First-principles data

formula  symmetry  theory  calculated band gap [eV]
LiCa2PSe  P4/mmm  HSE06  2.04